Computed values

Task: estimate the transition-state theory on ωB97M-V//r²SCAN+rVV10 result for the reaction O-H* + O-ZnCl* → (O)2Zn* + HCl (later ligand exchange; following O-H* + ZnCl2 → O-ZnCl* + HCl; the grafted Zn is bonded to one O and one OH of the surface) on amorphous SiO2 with 4.1 OH per nm² (1.45 nm² cell) (remark: r2SCAN+rVV10 missed its lab check on barriers; a lower path may exist; may be largely strain; one patch of a glass that a learned potential made; the products lie above the transition state; the saddle may be that of another motion).
Answer: decadic logarithm of the kinetic constant for passing over the barrier, k in s⁻¹, at 100 °C -5.9, decadic logarithm of the kinetic constant for passing over the barrier, k in s⁻¹, at 200 °C -1.8, decadic logarithm of the kinetic constant for passing over the barrier, k in s⁻¹, at 300 °C 0.9 and decadic logarithm of the kinetic constant for passing over the barrier, k in s⁻¹, at 400 °C 2.8